First-principles data

Within rVV10, an isolated sheet of WMoSe4 is found to have an E_vac − E_CBM of 3.76 eV. the (110) alpha-elemental tin surface (d_slab = 7.0 Å, hydrogen termination) was studied in DFT-PBE, where its E_vac − E_CBM equals 4.01 eV. Within DFT-PBEsol, phosphorus at the silicon position (site 2 of 2) in Ge5Si (space group P3m1) (sublattice concentration 1/6) is found to have a substitution energy E_sub of 0.37 eV. the (010) MgZn3O4 surface (space group Amm2) (11.5-Å-thick slab) was studied in DFT (LDA) (remark: doubtful: the cell's symmetry or starting geometry may have kept it from a lower structure), where its average nearest-neighbor distance ⟨dNN⟩ equals 1.889 Å, its height difference between the highest and lowest nuclei in the film equals 10.61 Å and its separation of the closest pair of atoms equals 1.833 Å. Pb substituting for Bi (7-fold site) in MnBi2Se4 (space group P-1) (1 in 8) was studied in DFT-r2SCAN (remark: not the ground state), where its a-axis lattice constant equals 4.084 Å, its lattice parameter b equals 6.917 Å, its unit-cell parameter c equals 14.17 Å, its mean distance between the dopant and its 7 nearest neighbours equals 3.174 Å and its relative variation of the volume per atom equals -0.815 %. Within DFT-PBE, the (001) fcc titanium surface (8.2-Å-thick slab) is found to have an average nearest-neighbor distance ⟨dNN⟩ of 2.759 Å, a height difference between the highest and lowest nuclei in the film of 6.211 Å and a separation of the closest pair of atoms of 2.759 Å. Within r2SCAN+rVV10, the (001) wolframite indium orthotantalate surface (space group P2/c) (10.3-Å-thick slab) is found to have an E_vac − E_CBM of 3.72 eV. Within PET-OMat-S (machine-learned potential), Zr2VW3Si3 (space group Amm2) is found to have a vt (polycrystal) of 3.124 km/s and a ΘD (elastic) of 411.0 K. An isolated sheet of bismuth(III) telluride (Bi2Te3) was studied in WC, where its IP equals 5.49 eV. WMoS2Te2 (space group P-6m2) was studied in rSCAN, where its theoretical highest occupied to lowest unoccupied eigenvalue gap equals 0.000 eV. the (11-20) InAlPAs surface (space group R3m) (4.1-Å-thick slab) was studied in DFT-HSE06, where its theoretical smallest direct gap equals 2.787 eV. Within DFT-PBEsol, CuAu-ordered GaAlAs2 (space group P-4m2) is found to have an a-axis lattice constant of 4.024 Å, a unit-cell parameter c of 5.684 Å, a density ρ of 4.449 g/cm³, an average nearest-neighbor distance ⟨dNN⟩ of 2.461 Å and an average nearest-neighbor distance around As (CN = 4) of 2.463 Å. Within MACE-MPA-0 (machine-learned potential), ZrMoO5 (space group Pm) is found to have an average volume per atom of 14.6 Å3/atom. Indium at the tin position (site 1 of 3) in NiAuSn6Bi2 (space group C2) (with 16.7% indium) was studied in DFT-PBEsol, where its near-Fermi-level density of states (DOS, window half-width ≈ 0.4 eV) equals 0.454 states/eV per atom. Within DFT-r2SCAN, the (100) surface of CaN2 (space group I4/mmm) (8.9 Å film) is found to have a workfunction of 2.51 eV. Within DFT-PBE, the (11-20) Cd5SSe2Te2 surface (space group R3m) (6.7-Å-thick slab) is found to have a theoretical smallest direct gap of 1.433 eV.